| Crystal | Space group | Method | Result |
|---|---|---|---|
| Ti4MoCu3 | P4/mmm | PBEsol+SOC | density of states within about 0.2 eV of the Fermi level 1.012 states/eV per atom; largest spin moment on one atom 0.644 μB; largest orbital moment on one atom, in size 0.006 μB |
| ordered In0.5Ga0.5P | Pmm2 | WC | density of states within about 0.2 eV of the Fermi level 0.357 states/eV per atom; mean Fermi velocity 10.18 10⁵ m/s |